First-principles data

We ran B2GP-PLYP-D3(BJ)//ωB97X-D3(BJ) on the gas-phase dissociative ionization e⁻ + InMe(NH2) → InMe + NH2⁺ + 2 e⁻ (remark: not checked against measurements) and found that its thermochemical reaction threshold ΔE(0 K) is 12.66 eV.